NbZrN$_{2}$ (#123), -3% strain along the [110] axis, no transverse cell relaxation by PET-OMat-S (machine-learned potential) -> lowest optical phonon at the zone centre (negative if imaginary) -81.65 cm⁻¹
InSbS$_{2}$ (#166) by PET-OMAD-S (machine-learned potential) -> lowest optical phonon at the zone centre (negative if imaginary) 57.71 cm⁻¹
alpha-SnBaP$_{2}$O$_{8}$, -4.5% [010] uniaxial strain by r2SCAN meta-GGA -> lowest optical phonon at the zone centre (negative if imaginary) -35.35 cm⁻¹, mean electronic relative permittivity 2.765, long-wavelength refractive index (mean over directions) 1.663
PbSi$_{3}$Ge$_{4}$ (#8) by PET-MAD-S 1.6 (machine-learned potential) -> lowest optical phonon at the zone centre (negative if imaginary) 43.02 cm⁻¹
SnZrHfBa$_{3}$O$_{9}$ (#38) by MACE-MPA-0 (machine-learned potential) -> lowest optical phonon at the zone centre (negative if imaginary) 75.56 cm⁻¹
AgBePt$_{2}$ (#225) by DFT (PBEsol) -> lowest optical phonon at the zone centre (negative if imaginary) 116.7 cm⁻¹
SnSi$_{2}$Ge$_{3}$ (#156), +1% [0001] uniaxial strain by DFT-LDA -> lowest optical phonon at the zone centre (negative if imaginary) 50.19 cm⁻¹
Na3P (Fm-3m) by DFT (PBEsol) -> lowest optical phonon at the zone centre (negative if imaginary) 112.1 cm⁻¹
NbTiO4 (P21/c) by MACE-MPA-0 (machine-learned potential) -> lowest optical phonon at the zone centre (negative if imaginary) -63.54 cm⁻¹
RuBiO$_{3}$ (#160) by MACE-MPA-0 (machine-learned potential) -> lowest optical phonon at the zone centre (negative if imaginary) 80.49 cm⁻¹
NbSrO$_{3}$ (#221) by r2SCAN meta-GGA -> lowest optical phonon at the zone centre (negative if imaginary) 98.55 cm⁻¹
CuIr (#187), -2.25% strain along the [1$\bar{1}$00] axis, no transverse cell relaxation by DFT (PBEsol) -> lowest optical phonon at the zone centre (negative if imaginary) 108.6 cm⁻¹
Hf$_{5}$CN$_{4}$ (#166) by PET-OMAD-S (machine-learned potential) -> lowest optical phonon at the zone centre (negative if imaginary) 80.88 cm⁻¹
SnGaSrH (#156), in the SrGaGeH lattice by PET-OMAD-S (machine-learned potential) -> lowest optical phonon at the zone centre (negative if imaginary) 135.3 cm⁻¹
SrCl2 (Pnnm), on the lattice of CaCl2 by DFT (PBEsol) -> lowest optical phonon at the zone centre (negative if imaginary) -34.11 cm⁻¹
ZnMg$_{3}$O$_{4}$ (#123), external pressure of 5 GPa by DFT (PBEsol) -> lowest optical phonon at the zone centre (negative if imaginary) 147.6 cm⁻¹
Ga2AlSbAs2 (P3m1) by PET-OMat-S (machine-learned potential) -> lowest optical phonon at the zone centre (negative if imaginary) 46.29 cm⁻¹
Sr$_{2}$BN$_{2}$Cl (#166) by DFT (PBEsol) -> lowest optical phonon at the zone centre (negative if imaginary) 53.87 cm⁻¹, mean electronic relative permittivity 3.494, long-wavelength refractive index (mean over directions) 1.869, birefringence (extraordinary less ordinary index) 0.069
SnTiNi$_{4}$O$_{8}$ (#216) by MACE-MPA-0 (machine-learned potential) (remark: not the ground state) -> lowest optical phonon at the zone centre (negative if imaginary) 121.0 cm⁻¹
niobium monophosphide (NbP) (#109) by PET-OMAD-S (machine-learned potential) -> lowest optical phonon at the zone centre (negative if imaginary) 170.1 cm⁻¹
AlFe$_4$LiSe$_8$ (#216) by SevenNet-l3i5 (machine-learned potential) -> lowest optical phonon at the zone centre (negative if imaginary) 42.66 cm⁻¹
Re$_{2}$Nb (#164) by revPBE -> lowest optical phonon at the zone centre (negative if imaginary) 21.06 cm⁻¹
CdBeSeTe (P3m1) by DFT (PBE) -> lowest optical phonon at the zone centre (negative if imaginary) 49.93 cm⁻¹
CdHgTe$_{2}$ (#186) by DFT (PBE) -> lowest optical phonon at the zone centre (negative if imaginary) 19.26 cm⁻¹
chalcopyrite magnesium silicon arsenide (#122) by DFT (PBE) -> lowest optical phonon at the zone centre (negative if imaginary) 76.25 cm⁻¹
BiSbSeTe$_{2}$, two-dimensional crystal by PET-MAD-S 1.6 (machine-learned potential) -> lowest optical phonon at the zone centre (negative if imaginary) 37.05 cm⁻¹
In$_{2}$Fe$_{3}$Mo$_{3}$ (#166) by MACE-MPA-0 (machine-learned potential) -> lowest optical phonon at the zone centre (negative if imaginary) 66.98 cm⁻¹
In2PSb (P-4m2), on the lattice of In2PAs by MACE-MPA-0+D3(BJ) (machine-learned potential) -> lowest optical phonon at the zone centre (negative if imaginary) 30.12 cm⁻¹
ZrSi$_{7}$C$_{8}$ (#6) by PET-OMAD-S (machine-learned potential) -> lowest optical phonon at the zone centre (negative if imaginary) 107.2 cm⁻¹
Hg$_{8}$SSe$_{4}$Te$_{3}$ (#156) by Stillinger-Weber (force field) -> lowest optical phonon at the zone centre (negative if imaginary) 15.46 cm⁻¹
ScInO3 (Pm-3m) by DFT (PBEsol) -> lowest optical phonon at the zone centre (negative if imaginary) -317.1 cm⁻¹
Ba$_{6}$GeN$_{2}$Te (#187) by MACE-MPA-0 (machine-learned potential) -> lowest optical phonon at the zone centre (negative if imaginary) -43.98 cm⁻¹